Simulation summary

1. ScIr$_{6}$Al$_{5}$ (space group Immm): DFT-r2SCAN B$_{0}$ 237 GPa